DFT results

ZrNbN2 (No. 164) was studied in PET-OMAD-S (machine-learned potential), where its modulus of rigidity (Hill average) equals 129.7 GPa, its Young's modulus (Voigt–Reuss–Hill average) equals 334.8 GPa, its maximum phonon frequency at Γ (simulation cell) equals 555.3 cm-1, its relative energy E_rel (reference: P3m1 ordering) equals 1.394 meV/atom, its Poisson's ratio (Voigt–Reuss–Hill average) equals 0.290 and its longitudinal sound speed in the polycrystalline material equals 7.444 km/s. Pt2CoIrSi8 (R3m) was studied in PET-OMat-S (machine-learned potential), where its modulus of rigidity (Hill average) equals 30.53 GPa, its Young's modulus (Voigt–Reuss–Hill average) equals 85.86 GPa, its C11 equals 199.9 GPa, its C12 equals 114.6 GPa, its C13 equals 135.5 GPa and its C33 equals 208.5 GPa. Within MEAM (force field), Ni3Pd (No. 59) is found to have a modulus of rigidity (Hill average) of 75.74 GPa, a Young's modulus (Voigt–Reuss–Hill average) of 200.2 GPa, a total energy with respect to the Fm-3m structure of -146.8 meV/atom, a Poisson's ratio (Voigt–Reuss–Hill average) of 0.321, a longitudinal sound speed in the polycrystalline material of 5.443 km/s and a polycrystalline shear wave velocity of 2.793 km/s. In3P2As (No. 44) was studied in PET-OMat-S+D3(BJ) (machine-learned potential), where its modulus of rigidity (Hill average) equals 28.88 GPa, its Young's modulus (Voigt–Reuss–Hill average) equals 74.76 GPa, its Poisson's ratio (Voigt–Reuss–Hill average) equals 0.294, its Vickers hardness H_V from an empirical formula equals 4.361 GPa, its longitudinal sound speed in the polycrystalline material equals 4.443 km/s and its polycrystalline shear wave velocity equals 2.398 km/s. Within SevenNet-0 (machine-learned potential), Zn2SnGeO6 (No. 146) is found to have a modulus of rigidity (Hill average) of 74.88 GPa, a Young's modulus (Voigt–Reuss–Hill average) of 197.7 GPa, a C11 of 312.9 GPa, a C12 of 153.6 GPa, a C13 of 118.6 GPa and a C33 of 257.6 GPa. WMoTe4 (No. 187) was studied in optB88-vdW, where its modulus of rigidity (Hill average) equals 25.08 GPa, its Young's modulus (Voigt–Reuss–Hill average) equals 61.46 GPa, its C11 equals 119.3 GPa, its C12 equals 31.84 GPa and its C13 equals 10.71 GPa. Hg2SSe (No. 156) was studied in PET-OMat-S (machine-learned potential), where its modulus of rigidity (Hill average) equals 14.72 GPa, its Young's modulus (Voigt–Reuss–Hill average) equals 39.78 GPa, its C11 equals 64.28 GPa, its C12 equals 37.25 GPa, its C13 equals 30.48 GPa and its C33 equals 77.13 GPa. vacancy-ordered double perovskite Rb2PtBr6 (Fm-3m) was studied in DFT (PBEsol), where its modulus of rigidity (Hill average) equals 7.09 GPa, its Young's modulus (Voigt–Reuss–Hill average) equals 18.10 GPa, its C11 equals 20.29 GPa, its C12 equals 10.07 GPa and its C44 equals 8.83 GPa. RuNiGe4 (No. 166) was studied in SevenNet-l3i5 (machine-learned potential), where its modulus of rigidity (Hill average) equals 7.47 GPa, its Young's modulus (Voigt–Reuss–Hill average) equals 22.00 GPa, its C11 equals 144.0 GPa, its C12 equals 130.2 GPa, its C13 equals 111.8 GPa and its C33 equals 172.1 GPa. wurtzite GaBi (No. 186) was studied in revPBE, where its modulus of rigidity (Hill average) equals 19.11 GPa, its Young's modulus (Voigt–Reuss–Hill average) equals 48.20 GPa, its C11 equals 61.80 GPa, its C12 equals 23.21 GPa, its C13 equals 15.86 GPa and its C33 equals 68.93 GPa. Within SevenNet-l3i5 (machine-learned potential), Ta3Co3Ge2Si (No. 174) is found to have a modulus of rigidity (Hill average) of 53.31 GPa, a Young's modulus (Voigt–Reuss–Hill average) of 146.0 GPa, a C11 of 241.7 GPa, a C12 of 149.1 GPa, a C13 of 166.2 GPa and a C33 of 235.4 GPa. Within DFT (PBEsol), Hg2SeTe (R3m) is found to have a modulus of rigidity (Hill average) of 13.79 GPa, a Young's modulus (Voigt–Reuss–Hill average) of 37.60 GPa, a C11 of 68.59 GPa, a C12 of 36.03 GPa, a C13 of 31.92 GPa and a C33 of 74.87 GPa. Within SevenNet-0 (machine-learned potential), TaMoN2 (No. 187) (remark: doubtful: it relaxed to a cell whose proportions differ from the given one's by over 8%) is found to have a modulus of rigidity (Hill average) of 93.90 GPa, a Young's modulus (Voigt–Reuss–Hill average) of 260.4 GPa, a C11 of 475.4 GPa, a C12 of 311.3 GPa, a C13 of 288.2 GPa and a C33 of 780.6 GPa. In2BSb2As (No. 44) was studied in PET-MAD-S 1.6 (machine-learned potential), where its modulus of rigidity (Hill average) equals 26.34 GPa and its Young's modulus (Voigt–Reuss–Hill average) equals 68.35 GPa. Within PET-OMAD-S (machine-learned potential), InGaAsBi (No. 25) is found to have a modulus of rigidity (Hill average) of 18.17 GPa and a Young's modulus (Voigt–Reuss–Hill average) of 48.09 GPa. Cd3HgS2Se2 (No. 25) was studied in Stillinger-Weber (force field), where its modulus of rigidity (Hill average) equals 31.76 GPa, its Young's modulus (Voigt–Reuss–Hill average) equals 80.50 GPa, its Poisson's ratio (Voigt–Reuss–Hill average) equals 0.268, its longitudinal sound speed in the polycrystalline material equals 4.086 km/s, its polycrystalline shear wave velocity equals 2.302 km/s and its Debye temperature Θ_D from the average sound velocity equals 256.3 K. Within MACE-MPA-0 (machine-learned potential), Fe3IrNi2B6 (Amm2) is found to have a modulus of rigidity (Hill average) of 107.0 GPa and a Young's modulus (Voigt–Reuss–Hill average) of 281.8 GPa. Within DFT (PBEsol), cubic InN is found to have a modulus of rigidity (Hill average) of 53.05 GPa, a Young's modulus (Voigt–Reuss–Hill average) of 141.0 GPa, a ΔE relative to the WZ phase of 10.71 meV/atom, a Poisson's ratio (Voigt–Reuss–Hill average) of 0.329, a Vickers hardness H_V from an empirical formula of 8.011 GPa and a longitudinal sound speed in the polycrystalline material of 5.481 km/s. In experiments on InN (P63mc), the Vickers hardness is 11.2 GPa. In2GaAl3P6 (Cm) was studied in GFN1-xTB (tight binding), where its modulus of rigidity (Hill average) equals 33.61 GPa and its Young's modulus (Voigt–Reuss–Hill average) equals 86.97 GPa. Within PET-MAD-S 1.6 (machine-learned potential), WMo2 (No. 69) (on the lattice of NbMo2) is found to have a modulus of rigidity (Hill average) of 100.5 GPa, a Young's modulus (Voigt–Reuss–Hill average) of 258.3 GPa, a Poisson's ratio (Voigt–Reuss–Hill average) of 0.284, a longitudinal sound speed in the polycrystalline material of 5.138 km/s, a polycrystalline shear wave velocity of 2.820 km/s and a Debye temperature Θ_D from the average sound velocity of 368.0 K. CoPd3 (Pm-3m) was studied in EAM (force field), where its modulus of rigidity (Hill average) equals 62.32 GPa, its Young's modulus (Voigt–Reuss–Hill average) equals 169.7 GPa, its C11 equals 252.1 GPa, its C12 equals 179.6 GPa, its C44 equals 89.64 GPa and its Poisson's ratio (Voigt–Reuss–Hill average) equals 0.361. Within DFT (PBE), CsTlTiH6 (No. 156) is found to have a modulus of rigidity (Hill average) of 7.68 GPa, a Young's modulus (Voigt–Reuss–Hill average) of 18.93 GPa, a C11 of 27.40 GPa, a C12 of 4.19 GPa and a C13 of 9.17 GPa. rocksalt MgTe (started as P3121) was studied in DFT (LDA), where its modulus of rigidity (Hill average) equals 36.12 GPa and its Young's modulus (Voigt–Reuss–Hill average) equals 88.15 GPa. Pd (Fm-3m) was studied in EAM (force field), where its modulus of rigidity (Hill average) equals 49.39 GPa, its Young's modulus (Voigt–Reuss–Hill average) equals 136.6 GPa, its C11 equals 232.8 GPa, its C12 equals 175.7 GPa and its C44 equals 71.30 GPa. In experiments on it, the shear modulus is 46 GPa, the Young's modulus is 117 GPa (99.5% purity), the C11 is 227.1 GPa (single crystal, 300 K), the C12 is 176 GPa (cubic, single crystal) and the C44 is 72 GPa (single crystal). PtMg2 (Fm-3m) was studied in MACE-MPA-0 (machine-learned potential), where its modulus of rigidity (Hill average) equals 23.13 GPa, its Young's modulus (Voigt–Reuss–Hill average) equals 62.00 GPa, its C11 equals 104.9 GPa, its C12 equals 44.63 GPa and its C44 equals 19.35 GPa. Within GFN1-xTB (tight binding), InGaAlP3 (P3m1) is found to have a modulus of rigidity (Hill average) of 33.36 GPa, a Young's modulus (Voigt–Reuss–Hill average) of 86.45 GPa, a C11 of 119.9 GPa, a C12 of 48.14 GPa, a C13 of 41.36 GPa and a C33 of 134.0 GPa. PbSiGe2 (P-4m2) was studied in PET-MAD-S 1.6 (machine-learned potential), where its modulus of rigidity (Hill average) equals 28.29 GPa, its Young's modulus (Voigt–Reuss–Hill average) equals 72.97 GPa, its C11 equals 100.8 GPa, its C12 equals 32.92 GPa, its C13 equals 42.54 GPa and its C33 equals 83.18 GPa. HfZr2Al2N5 (No. 166) was studied in PET-MAD-S 1.6 (machine-learned potential), where its modulus of rigidity (Hill average) equals 136.1 GPa, its Young's modulus (Voigt–Reuss–Hill average) equals 338.7 GPa, its C11 equals 395.2 GPa, its C12 equals 136.8 GPa, its C13 equals 108.8 GPa and its C33 equals 491.1 GPa. monoclinic ZrO2 (No. 14) was studied in SevenNet-l3i5 (machine-learned potential), where its modulus of rigidity (Hill average) equals 79.91 GPa, its Young's modulus (Voigt–Reuss–Hill average) equals 208.0 GPa, its Poisson's ratio (Voigt–Reuss–Hill average) equals 0.301, its longitudinal sound speed in the polycrystalline material equals 7.099 km/s, its polycrystalline shear wave velocity equals 3.786 km/s and its Debye temperature Θ_D from the average sound velocity equals 546.5 K. Experiment gives it a shear modulus of 96.5 GPa (monoclinic), a Young's modulus of 240 GPa (monoclinic, ceramic) and a Poisson's ratio of 0.3 (monoclinic, ceramic). Experiment gives ZrO2 (phase not stated) a longitudinal speed of sound of 7020 m/s, or 7.02 km/s (ceramic, sample density 5.70 g/cm3) and a transverse speed of sound of 3660 m/s (ceramic, sample density 5.70 g/cm3). Within PBEsol+U, MgZnO2 (No. 31) is found to have a modulus of rigidity (Hill average) of 46.25 GPa and a Young's modulus (Voigt–Reuss–Hill average) of 124.5 GPa. Al4AsPSb2 (P1) was studied in PET-OMat-S (machine-learned potential), where its modulus of rigidity (Hill average) equals 34.83 GPa, its Young's modulus (Voigt–Reuss–Hill average) equals 87.42 GPa, its maximum phonon frequency at Γ (simulation cell) equals 388.8 cm-1, its relative energy taking the Pm atomic ordering with 46% unlike-species pairs as zero equals 4.799 meV/atom, its Poisson's ratio (Voigt–Reuss–Hill average) equals 0.255 and its Vickers hardness H_V from an empirical formula equals 5.259 GPa. Mn3Pd (No. 25) was studied in PET-OMat-S (machine-learned potential), where its modulus of rigidity (Hill average) equals 83.06 GPa, its Young's modulus (Voigt–Reuss–Hill average) equals 187.5 GPa, its Poisson's ratio (Voigt–Reuss–Hill average) equals 0.129, its longitudinal sound speed in the polycrystalline material equals 4.610 km/s, its polycrystalline shear wave velocity equals 3.009 km/s and its Debye temperature Θ_D from the average sound velocity equals 425.7 K.